At the AM05 level, monoclinic Cd3Mg4MnS4Te4 [No. 8] (+3% uniaxial strain along [010]) shows a net moment of 0.31 μB/atom.
At the r2SCAN meta-GGA level, tetragonal Fe7Sn [No. 139] (on the lattice of Fe7Ge) shows a net moment of 2.28 μB/atom.
At the mBJ level, trigonal CrO6RbTe [No. 149] (at 5 GPa) shows a net moment of 0.11 μB/atom.
According to PBEsol+U, PrRhSi [P4/nmm] (on the lattice of PrCoSi) has a net moment of 0.73 μB/atom.